Simulation summary

According to PBE0, Sb-site Ge (Ge(Sb)) in HgCsSb (P6₃/mmc, hexagonal) (1 in every 8 substituted) has a largest spin moment on one atom of 0.472 μB.